Computed values

PW91 predicts that Y3NbO7 (Cmmm, No. 65) (under 5 GPa pressure) (remark: doubtful) has an electron band mass of 0.88 m₀. Experimentally, GaP (F-43m) has a band gap of 2.25 eV (p-type). HSE06@PBE predicts that GaP (R-3m, No. 166) (-0.8% (10-10) biaxial strain) has a calculated electronic band gap of 1.47 eV. LDA (VWN) predicts that CdCl2-type NiCl2 (R-3m, No. 166) has a total magnetic moment per atom of 0.67 μ_B/atom. As measured, ZnGeN2 (Pna21) has a band gap of 3.4 eV (vapor-liquid-solid grown, photoluminescence). HSE06@PBE gives orthorhombic ZnGeN2 (Pna2_1, No. 33) (-1% (001) biaxial strain) a calculated min. direct gap of 3.053 eV.